crystal & symmetry & method & result \\
\hline
ordered BeZn1.5Cd0.5Te3 & P1, triclinic & DFT-PBEsol & Cd–neighbour distance averaged over the 4 closest atoms 2.771 Å \\
CdSnO3 & C2/m & DFT-PBE & Cd–neighbour distance averaged over the 4 closest atoms 2.243 Å \\
MgCdZn2O4 & Amm2 & DFT-PBEsol & Cd–neighbour distance averaged over the 4 closest atoms 2.173 Å \\
MgCdZn4S4Se2 & C222, orthorhombic & DFT-PBE & Cd–neighbour distance averaged over the 4 closest atoms 2.552 Å \\
ordered Cd0.25Zn0.75O & Cm, monoclinic & DFT-PBE & Cd–neighbour distance averaged over the 4 closest atoms 2.191 Å \\
Cd2Hg3ZnSe3Te3 & Cm, monoclinic & DFT (r2SCAN) & Cd–neighbour distance averaged over the 4 closest atoms 2.721 Å; Hg–neighbour distance averaged over the 4 closest atoms 2.768 Å \\
K2ZnCdO3 & P21 & DFT-PBEsol & Cd–neighbour distance averaged over the 4 closest atoms 2.208 Å; Zn–neighbour distance averaged over the 4 closest atoms 1.996 Å \\
ordered Mg0.4Cd0.2Hg0.4S0.4Te0.6 & Cm, monoclinic & DFT (LDA) & Cd–neighbour distance averaged over the 4 closest atoms 2.692 Å; Mg–neighbour distance averaged over the 4 closest atoms 2.633 Å \\